First-principles data

When the reaction O-H* + Ru(EtCp)(dmpd) → O-Ru(dmpd)* + EtCpH (Ru(EtCp)(dmpd) = (2,4-dimethylpentadienyl)(ethylcyclopentadienyl)ruthenium) on OH-terminated amorphous TiO2 (4.1 OH nm⁻²) (cell footprint 1.46 nm²) is calculated with rev-vdW-DF2//r²SCAN+rVV10 (remark: not checked against measurements; one patch of a glass that a learned potential made), the E(adsorbed products) − E(separated reactants) is -0.49 eV, the reaction energy between isolated reactants and isolated products is 1.09 eV and the by-product desorption energy is 1.59 eV.
When the reaction Ru(cymene)(chd)* + O* → Ru(cymene)* + cyclo[CH(O)CH2CH2CHCHCH]* on Ru(0001) (chd: 1,3-cyclohexadiene, cymene: p-cymene) is calculated with optB88-vdW//rev-vdW-DF2 (remark: this method puts whole depositions too far uphill), the surface reaction energy ΔE, each adsorbate in its own cell is -1.72 eV.
When the reaction [C4H9O3P]H* + MoCl5 → [C4H9O3P]MoCl4* + HCl at a full inhibitor layer of butylphosphonic acid (bound by BuPO3H2 → PC4H10O3* + ½ H2; 5.6 per nm²), less one molecule per cell, on bare TiN(100) (1.78 nm² cell) is calculated with optB88-vdW//r²SCAN+rVV10 (remark: not checked against measurements; other bonds change too; the separated products may be too high), the reaction energy between isolated reactants and isolated products is -0.69 eV.
We ran rev-vdW-DF2 on CH3CHC(ads) → CH2CHC(ads) + H(ads) on Si-terminated C54-phase TiSi2(111) (remark: not checked against measurements) and found that its surface reaction energy ΔE, each adsorbate in its own cell is 0.29 eV.
We ran rev-vdW-DF2//r²SCAN+rVV10 on the reaction MoOF4 → MoOF3* + F* at a full inhibitor layer of acetylacetone (enol) (bound by Hacac → C5H7O2* + ½ H2; 3.3 per nm²) on clean molybdenum (110) surface (cell footprint 1.54 nm²) (remark: not checked against measurements; other bonds change too) and found that its E(adsorbed products) − E(separated reactants) is -0.49 eV.
We ran r²SCAN+rVV10//rev-vdW-DF2 on the reaction MoCp2* + H* → Mo(Cp)* + CpH* on Si-terminated tetragonal MoSi2(112) (remark: this method puts whole depositions too far uphill) and found that its surface reaction energy ΔE, each adsorbate in its own cell is -2.22 eV.
We ran r²SCAN+rVV10//rev-vdW-DF2 on the reaction dmap* → CH3N(CH3)CH2C(CH3)O* + H* on Ni/Si-terminated NiSi(111) (dmap: 1-dimethylamino-2-propoxide) (remark: not checked against measurements) and found that its surface reaction energy ΔE, each adsorbate in its own cell is -0.51 eV.
When the dissociation of adsorbed C2H5 into adsorbed CH3 and CH2 on the Si-terminated NiSi2(111) surface is calculated with RPBE//rev-vdW-DF2 (remark: not checked against measurements), the surface reaction energy ΔE, each adsorbate in its own cell is 0.55 eV.
We ran HSE06-D3(BJ)//r²SCAN+rVV10 on the reaction O-[C3H9Si]* + HfCpCl3 → O-Hf(C5H5)Cl2* + [C3H9Si]Cl (HfCpCl3 = trichloro(cyclopentadienyl)hafnium) at a full inhibitor layer of (dimethylamino)trimethylsilane (bound by SiMe3(NMe2) + H* → SiC3H9* + C2H7N; 2.5 per nm²) on OH-terminated amorphous HfO2 (6.7 OH nm⁻²) (cell footprint 1.19 nm²) (remark: not checked against measurements; one patch of a glass that a learned potential made) and found that its reaction energy between isolated reactants and isolated products is 0.33 eV.
We ran optB88-vdW//rev-vdW-DF2 on the reaction Ta((CH3)3CN)(N(CH3)2)(NH)* → Ta((CH3)3CN)(HN(CH3)2)N* on N-terminated ε-TaN(10-11) (remark: this method puts whole depositions too far uphill) and found that its surface reaction energy ΔE, each adsorbate in its own cell is 0.51 eV.
When the reaction Ru(EtCp)* + H2 → RuH* + EtCpH on methylated amorphous SiO2 (a model of SiOCH), with 2.8 Si-CH3 and 1.4 OH per nm², carrying the product of O-H* + Ru(EtCp)2 → O-Ru(EtCp)* + EtCpH (cell footprint 1.45 nm²) is calculated with rev-vdW-DF2//r²SCAN+rVV10 (remark: not checked against measurements; one patch of a glass that a learned potential made; the precursor's own reaction is doubtful; the slab may have a lower form), the E(adsorbed products) − E(separated reactants) is 1.33 eV, the reaction energy between isolated reactants and isolated products is 3.48 eV, the reaction energy between isolated reactants and isolated products, surface annealed is 3.35 eV and the by-product desorption energy is 2.14 eV.
We ran r²SCAN+rVV10//rev-vdW-DF2 on splitting of chemisorbed N(CH3)3 into adsorbed CH3N(CH2)CH3 and a hydrogen adatom on Al-terminated RuAl(100) (remark: not checked against measurements) and found that its surface reaction energy ΔE, each adsorbate in its own cell is 0.17 eV.